DFT results

KNaBe2F6 (C2/c) by r²SCAN shifted to the HSE06 gap -> direct optical absorption onset E_onset at 1 μm⁻¹ 9.76 eV, calculated blueshift of the absorption onset from the bandgap 0.09 eV, direct optical absorption onset E_onset at 10 μm⁻¹ 10.70 eV, direct absorption coefficient at 589 nm 0.00 per μm, η_max of an ideal 0.5 μm thick solar cell (direct transitions only) 0.0 %
C10H12MnN6O2Se2 (P2_1/c) by r²SCAN+rVV10 shifted to the HSE06 gap -> direct optical absorption onset E_onset at 1 μm⁻¹ 4.24 eV, calculated blueshift of the absorption onset from the bandgap 0.91 eV, direct optical absorption onset E_onset at 10 μm⁻¹ 4.39 eV, direct absorption coefficient at 589 nm 0.00 per μm, η_max of an ideal 0.5 μm thick solar cell (direct transitions only) 0.6 %
sodium orthotellurate (Na6TeO6) (R-3) by r²SCAN shifted to the HSE06 gap -> direct optical absorption onset E_onset at 1 μm⁻¹ 4.23 eV, calculated blueshift of the absorption onset from the bandgap 0.54 eV, direct optical absorption onset E_onset at 10 μm⁻¹ 4.76 eV, direct absorption coefficient at 589 nm 0.00 per μm, η_max of an ideal 0.5 μm thick solar cell (direct transitions only) 0.0 %
thallium uranium chloride (TlUCl6) (C2/m) by r²SCAN+rVV10 shifted to the HSE06 gap -> direct optical absorption onset E_onset at 1 μm⁻¹ 4.38 eV, calculated blueshift of the absorption onset from the bandgap 0.95 eV, direct optical absorption onset E_onset at 10 μm⁻¹ 4.66 eV, direct absorption coefficient at 589 nm 0.00 per μm, η_max of an ideal 0.5 μm thick solar cell (direct transitions only) 0.0 %
C5H5NO2 (P2_12_12_1) by r²SCAN+rVV10 shifted to the HSE06 gap -> direct optical absorption onset E_onset at 1 μm⁻¹ 4.73 eV, calculated blueshift of the absorption onset from the bandgap 0.01 eV, direct optical absorption onset E_onset at 10 μm⁻¹ 4.74 eV, direct absorption coefficient at 589 nm 0.00 per μm, η_max of an ideal 0.5 μm thick solar cell (direct transitions only) 0.0 %
Y2InSbO7 (Imma) by r²SCAN shifted to the HSE06 gap -> direct optical absorption onset E_onset at 1 μm⁻¹ 4.90 eV, calculated blueshift of the absorption onset from the bandgap 0.87 eV, direct optical absorption onset E_onset at 10 μm⁻¹ 5.58 eV, direct absorption coefficient at 589 nm 0.00 per μm, η_max of an ideal 0.5 μm thick solar cell (direct transitions only) 0.0 %
K6Br5F (C2/m) by r²SCAN+rVV10 shifted to the HSE06 gap -> direct optical absorption onset E_onset at 1 μm⁻¹ 5.63 eV, calculated blueshift of the absorption onset from the bandgap 0.03 eV, direct optical absorption onset E_onset at 10 μm⁻¹ 6.61 eV, direct absorption coefficient at 589 nm 0.00 per μm, η_max of an ideal 0.5 μm thick solar cell (direct transitions only) 0.0 %
sodium thulium yttrium sulfide (Na3TmY2S6) (C2/m) by r²SCAN shifted to the HSE06 gap (remark: 4f levels left out) -> direct optical absorption onset E_onset at 1 μm⁻¹ 4.13 eV, calculated blueshift of the absorption onset from the bandgap 0.86 eV, direct optical absorption onset E_onset at 10 μm⁻¹ 4.18 eV, direct absorption coefficient at 589 nm 0.00 per μm, η_max of an ideal 0.5 μm thick solar cell (direct transitions only) 0.0 %
SrCu2F8 (I422) by r²SCAN shifted to the HSE06 gap -> direct optical absorption onset E_onset at 1 μm⁻¹ 4.12 eV, calculated blueshift of the absorption onset from the bandgap 0.15 eV, direct optical absorption onset E_onset at 10 μm⁻¹ 4.24 eV, direct absorption coefficient at 589 nm 0.00 per μm, η_max of an ideal 0.5 μm thick solar cell (direct transitions only) 0.0 %
C16H18Se2 (P-1) by r²SCAN+rVV10 shifted to the HSE06 gap -> direct optical absorption onset E_onset at 1 μm⁻¹ 3.76 eV, calculated blueshift of the absorption onset from the bandgap 0.09 eV, direct optical absorption onset E_onset at 10 μm⁻¹ 4.58 eV, direct absorption coefficient at 589 nm 0.00 per μm, η_max of an ideal 0.5 μm thick solar cell (direct transitions only) 0.4 %
Np3O8F2 (P-1) by r²SCAN+rVV10 shifted to the HSE06 gap -> direct optical absorption onset E_onset at 1 μm⁻¹ 3.54 eV, calculated blueshift of the absorption onset from the bandgap 0.18 eV, direct optical absorption onset E_onset at 10 μm⁻¹ 4.40 eV, direct absorption coefficient at 589 nm 0.00 per μm, η_max of an ideal 0.5 μm thick solar cell (direct transitions only) 0.7 %
K2CoH5 (P4/mmm) by r²SCAN shifted to the HSE06 gap -> direct optical absorption onset E_onset at 1 μm⁻¹ 4.34 eV, calculated blueshift of the absorption onset from the bandgap 1.08 eV, direct optical absorption onset E_onset at 10 μm⁻¹ 5.59 eV, direct absorption coefficient at 589 nm 0.00 per μm, η_max of an ideal 0.5 μm thick solar cell (direct transitions only) 0.5 %